Crystal; Case; Theory; Remark; Result
regular Al-O bond near the interface of Al2O3 on Al0.25Ga0.75N(0001); 1.6 Å into the amorphous Al2O3 from interface 1, the Ga face, (0001), of Al0.25Ga0.75N against Al2O3, total charge 0, reaction: among the atoms of Al-O + HF, a step that breaks O-Al, Al-F, O-H and Al-F and forms O-H, O-Al, Al-F and Al-F; HISS + transition-state theory with a kT/h prefactor; "one path at one site in one model; a more direct path may be much lower; not checked against measurements"; "base-10 logarithm of the zero-point-corrected forward rate in s⁻¹ at 125 °C -17.8; base-10 logarithm of the zero-point-corrected forward rate in s⁻¹ at 400 °C -5.0; log10 of the reverse-reaction rate per second with zero-point vibrational energy correction, 125 °C 8.5; log10 of the reverse-reaction rate per second with zero-point vibrational energy correction, 400 °C 10.5"
•C≡Si_3 centre near the polar-face 4H-SiC/SiO2 interface; 0.8 Å into the 4H-SiC from interface 2, the C face, (000-1), of 4H-SiC against SiO2, total charge 0, reaction: C-H → bare C + H on a nearby anion; HSE06 + transition-state theory with a kT/h prefactor; "one path at one site in one model; this method missed its lab check"; "base-10 logarithm of the zero-point-corrected forward rate in s⁻¹ at 125 °C -22.1; base-10 logarithm of the zero-point-corrected forward rate in s⁻¹ at 400 °C -7.6; log10 of the reverse-reaction rate per second with zero-point vibrational energy correction, 125 °C 7.1; log10 of the reverse-reaction rate per second with zero-point vibrational energy correction, 400 °C 9.7"
Si DB (SiO2≡Si•) near the SiO2/strained Si0.75Ge0.25(110) interface (Si0.75Ge0.25 lattice-matched to Si); 1.4 Å into the amorphous SiO2 from interface 1, total charge 0, reaction: Si-H + HF → Si-F + H2; RPBE + transition-state theory with a kT/h prefactor; "one path at one site in one model; not checked against measurements"; "base-10 logarithm of the zero-point-corrected forward rate in s⁻¹ at 125 °C -4.1; base-10 logarithm of the zero-point-corrected forward rate in s⁻¹ at 400 °C 3.1"
threefold-coordinated Si atom (Si_3≡Si•) near the interface of HfO2/SiO2 on Si(001); 0.6 Å into the Si from interface 4, the lower (001) face of Si against SiO2, total charge 0, reaction: Si-H → bare Si + H on a nearby anion; RPBE + transition-state theory with a kT/h prefactor; "one path at one site in one model; the same calculation in HSE06 missed its lab check"; "base-10 logarithm of the zero-point-corrected forward rate in s⁻¹ at 125 °C -14.0; base-10 logarithm of the zero-point-corrected forward rate in s⁻¹ at 400 °C -2.8"
nitrogen vacancy near the SiO2/GaN(1-100) interface; 0.5 Å into the GaN from interface 1, total charge +2, reaction: H in the N vacancy → the vacancy + H on a nearby anion; r2SCAN + transition-state theory with a kT/h prefactor; "one path at one site in one model; not checked against measurements"; "base-10 logarithm of the zero-point-corrected forward rate in s⁻¹ at 125 °C -15.5; base-10 logarithm of the zero-point-corrected forward rate in s⁻¹ at 400 °C -3.7; log10 of the reverse-reaction rate per second with zero-point vibrational energy correction, 125 °C -22.0; log10 of the reverse-reaction rate per second with zero-point vibrational energy correction, 400 °C -7.5"
Si dangling bond with one back bond each to Ge, O and Si near the SiO2/Si0.5Ge0.5(001) interface (Si0.5Ge0.5 strained to Si); 0.7 Å into the Si0.5Ge0.5 from interface 2, total charge 0, reaction: Si-H → bare Si + H in a nearby bond; r2SCAN + transition-state theory with a kT/h prefactor; "one path at one site in one model; the same calculation in HSE06 missed its lab check"; "base-10 logarithm of the zero-point-corrected forward rate in s⁻¹ at 125 °C -22.5; base-10 logarithm of the zero-point-corrected forward rate in s⁻¹ at 400 °C -7.8; log10 of the reverse-reaction rate per second with zero-point vibrational energy correction, 125 °C 3.9; log10 of the reverse-reaction rate per second with zero-point vibrational energy correction, 400 °C 7.8"
O vacancy close to the interface between Al2O3 and the cation-terminated (001) surface of In0.5Ga0.5As; 0.1 Å into the In0.5Ga0.5As from interface 1, the upper cation-terminated (001) face of In0.5Ga0.5As against Al2O3, total charge +2, reaction: H in the O vacancy + H on a nearby anion → the vacancy + H2; HISS + transition-state theory with a kT/h prefactor; "one path at one site in one model; not checked against measurements"; "base-10 logarithm of the zero-point-corrected forward rate in s⁻¹ at 125 °C -7.1; base-10 logarithm of the zero-point-corrected forward rate in s⁻¹ at 400 °C 1.3"
unsaturated bond on a Si atom bonded to three N atoms, close to the interface of Si3N4 on GaN(1-100); 5.0 Å into the amorphous Si3N4 from interface 2, total charge 0, reaction: Si• + H2 → Si-H + H; r2SCAN+rVV10 + transition-state theory with a kT/h prefactor; "one path at one site in one model; the released atom ends up bonded, not free; an end point may not be fully relaxed; the bonds that change differ from those named; more than one step, with one saddle converged; not checked against measurements"; "base-10 logarithm of the zero-point-corrected forward rate in s⁻¹ at 125 °C 9.7; base-10 logarithm of the zero-point-corrected forward rate in s⁻¹ at 400 °C 11.3"
oxygen vacancy near the a-Al2O3/a-InGaZn4O7 interface; 2.2 Å into the amorphous InGaZn4O7 from interface 1, total charge +2, reaction: H in the O vacancy + H on a nearby anion → the vacancy + H2; r2SCAN + transition-state theory with a kT/h prefactor; "one path at one site in one model; the reactants have a lower arrangement; not checked against measurements"; "base-10 logarithm of the zero-point-corrected forward rate in s⁻¹ at 125 °C -2.1; base-10 logarithm of the zero-point-corrected forward rate in s⁻¹ at 400 °C 4.3"
an N vacancy near the interface of Si2N2O on Si(001); 0.2 Å into the Si from interface 1, total charge +1, reaction: the N vacancy + H2 → 2 H on its cations; HISS + transition-state theory with a kT/h prefactor; "one path at one site in one model; not checked against measurements"; "base-10 logarithm of the zero-point-corrected forward rate in s⁻¹ at 125 °C -1.0; base-10 logarithm of the zero-point-corrected forward rate in s⁻¹ at 400 °C 4.9; log10 of the reverse-reaction rate per second with zero-point vibrational energy correction, 125 °C -21.5; log10 of the reverse-reaction rate per second with zero-point vibrational energy correction, 400 °C -7.2"
near-interface O vacancy in GeO2/Ge(001); 2.1 Å into the amorphous GeO2 from interface 1, total charge 0, reaction: Ge-Ge + H2 → Ge-H + H-Ge; RPBE + transition-state theory with a kT/h prefactor; "one path at one site in one model; may include a change elsewhere in the stack; not checked against measurements"; "base-10 logarithm of the zero-point-corrected forward rate in s⁻¹ at 125 °C -17.6; base-10 logarithm of the zero-point-corrected forward rate in s⁻¹ at 400 °C -4.9; log10 of the reverse-reaction rate per second with zero-point vibrational energy correction, 125 °C -10.2; log10 of the reverse-reaction rate per second with zero-point vibrational energy correction, 400 °C -0.5"
Si dangling bond (back-bonded to two Ge and one O) near the HfO2/SiO2/Si0.75Ge0.25(001) interface with Si0.75Ge0.25 strained to Si; 0.4 Å into the Si0.75Ge0.25 from interface 4, the lower (001) face of Si0.75Ge0.25 against SiO2, total charge +1, reaction: Si-H + H in a bond of the channel → bare Si + H2; HSE06 + transition-state theory with a kT/h prefactor; "one path at one site in one model; this method missed its lab check"; "base-10 logarithm of the zero-point-corrected forward rate in s⁻¹ at 125 °C -1.9; base-10 logarithm of the zero-point-corrected forward rate in s⁻¹ at 400 °C 4.4; log10 of the reverse-reaction rate per second with zero-point vibrational energy correction, 125 °C 3.0; log10 of the reverse-reaction rate per second with zero-point vibrational energy correction, 400 °C 7.3"